Calculated properties

aqueous [Ca(C6H6O7)(H2O)5], dodecahedral, singlet, ligand bound by 1 alcohol OH and 2 carboxyl O, protonated at carboxyl O and coordinated alcohol O; ligand, in any protonation state: citrate by ωB97M-V/SMD//B3LYP-D4 with no outer waters → intrinsic atomic orbital partial charge on calcium 1.75 e, total IAO partial charge on citrate -1.85 e, average IAO charge per water ligand 0.02 e, most positive IAO partial charge among the hydrogen atoms 0.426 e